Calculated properties

Compound; Symmetry; Method; Remark; Energy of mixing ΔE_mix (reference states: Ti₄Ru and Nb₄Ru, both in space group R3̄m) [meV/atom]
rhombohedral Ti₂Nb₂Ru; No. 166; r2SCAN; doubtful: the cell and its end members may not have kept one structure; 57.02
rhombohedral Ti₃NbRu; No. 160; SCAN; doubtful: it includes the strain energy of another functional's geometry; -4.990